DFT results

MnP-type PdSi (Pnma), Ni substituting for Pd, 1 in 16 by r2SCAN meta-GGA → substitution energy 0.31 eV
Cs4HClBr2 (P2/m), tellurium on the bromine site (Te_Br) (site 2 of 2), 1 out of 8 by r2SCAN meta-GGA → substitution energy 3.07 eV
yuanjiangite (AuSn), sodium on the tin site (Na_Sn), 1 out of 16 by HSE06 hybrid DFT (remark: doubtful) → substitution energy -0.26 eV
InGa3P3As (Amm2), B substituting for Ga (next to 1 As and 3 P), 1 in 12 by DFT (PBEsol) → substitution energy 1.32 eV
AlB2-type magnesium diboride (P6/mmm), silver on the magnesium site (Ag_Mg), 1 out of 24 by SevenNet-l3i5 (machine-learned potential) → substitution energy 1.84 eV
LaRh3 (C2/m), iridium on the rhodium site (Ir_Rh) (site 3 of 3), 1 out of 27 by HSE06 hybrid DFT → substitution energy -0.02 eV
beta-diniobium carbide, rhodium on the niobium site (Rh_Nb), 1 out of 18 by r2SCAN meta-GGA → substitution energy 1.09 eV
Li2BeSiTe4 (I-4), cobalt on the lithium site (Co_Li) (site 1 of 2), 1 out of 8 by DFT (PBEsol) → substitution energy 2.77 eV
Ga2AlAs3 (C2), silicon on the arsenic site (Si_As) (site 2 of 3), 1 out of 24 by r2SCAN+SOC (remark: doubtful: it includes the strain energy of another functional's geometry) → substitution energy 1.78 eV
Ga2Al2AsSb3 (Pm), S substituting for As (next to 1 Al and 3 Ga), 1 in 4 by HSE06 hybrid DFT (remark: doubtful: it includes the strain energy of another functional's geometry) → substitution energy 0.61 eV
MoSCl3 (P-1), oxygen on the chlorine site (O_Cl) (site 2 of 3), 1 out of 24 by r2SCAN+rVV10 (remark: doubtful: it includes the strain energy of another functional's geometry) → substitution energy -0.46 eV
Ba2GeTe2F2 (P-4m2), antimony on the tellurium site (Sb_Te), 1 out of 8 by r2SCAN meta-GGA → substitution energy 1.38 eV
laitakarite (Bi4Se3) (R-3m), Ag substituting for Bi (3-fold site), 1 in 16 by rVV10 → substitution energy 1.04 eV
Sc2GeSe4 (I41/amd), Pb substituting for Ge, 1 in 4 by HSE06 hybrid DFT (remark: doubtful: it includes the strain energy of another functional's geometry) → substitution energy -0.74 eV
chalcopyrite cadmium tin arsenide, rhodium on the tin site (Rh_Sn), 1 out of 8 by r2SCAN meta-GGA → substitution energy 1.10 eV
AgNCO (P21/m), bromine on the carbon site (Br_C), 1 out of 8 by HSE06 hybrid DFT (remark: doubtful: it includes the strain energy of another functional's geometry) → substitution energy 5.40 eV
HfZrAl4 (F-43m), niobium on the zirconium site (Nb_Zr), 1 out of 4 by HSE06 hybrid DFT → substitution energy 0.82 eV
LuSbI6 (C2), bromine on the iodine site (Br_I) (site 3 of 3), 1 out of 24 by MACE-MPA-0 (machine-learned potential) (remark: doubtful: it includes the strain energy of another functional's geometry) → substitution energy -0.54 eV
In5GaP3Sb3 (P3m1), bismuth on the antimony site (Bi_Sb) (site 1 of 3), 1 out of 9 by DFT (PBEsol) → substitution energy 0.39 eV
Pb4SnSTe4 (Cm), antimony on the tellurium site (Sb_Te) (site 4 of 4), 1 out of 12 by DFT-LDA → substitution energy 1.00 eV
Sc5AgSe8 (I-4m2), Zr substituting for Sc (4-fold site), 1 in 10 by HSE06 hybrid DFT (remark: doubtful: it includes the strain energy of another functional's geometry) → substitution energy 2.10 eV
Cu2GeSSe2 (Cm), gallium on the germanium site (Ga_Ge), 1 out of 5 by r2SCAN meta-GGA → substitution energy -1.24 eV
K2MoO3S (P-1), selenium on the sulfur site (Se_S), 1 out of 4 by r2SCAN meta-GGA → substitution energy 0.39 eV
B11 TiAu, aluminum on the titanium site (Al_Ti), 1 out of 16 by HSE06 hybrid DFT → substitution energy 0.26 eV
ZrNb2CN2 (P-3m1), tantalum on the zirconium site (Ta_Zr), 1 out of 4 by r2SCAN+rVV10 → substitution energy 1.95 eV
Co3NiSi8 (P4/mmm), bismuth on the silicon site (Bi_Si) (next to 2 Co and 2 Ni), 1 out of 32 by DFT-LDA (remark: doubtful: it includes the strain energy of another functional's geometry) → substitution energy 3.41 eV
GaAl2P3 (P31m), germanium on the gallium site (Ge_Ga), 1 out of 6 by r2SCAN meta-GGA → substitution energy 1.83 eV
Nb3WSeTe7 (Cm), antimony on the selenium site (Sb_Se), 1 out of 4 by rMS-RPBEl (remark: doubtful: it includes the strain energy of another functional's geometry) → substitution energy 1.24 eV
MgSiO3 post-perovskite (Cmcm), Mn substituting for Si, 1 in 6 by DFT (PBEsol) → substitution energy 2.96 eV
α-As2Te3 (C2/m), Au substituting for Te (site 3 of 3), 1 in 18 by DFT-LDA (remark: doubtful: it includes the strain energy of another functional's geometry) → substitution energy 0.96 eV
Ag2GeSiTe4 (Fmm2), indium on the germanium site (In_Ge), 1 out of 4 by r2SCAN+D3(BJ) → substitution energy -0.76 eV
Ba4CaNb3O12 (Im-3m), Ta substituting for Nb, 1 in 6 by DFT (PBEsol) → substitution energy -0.42 eV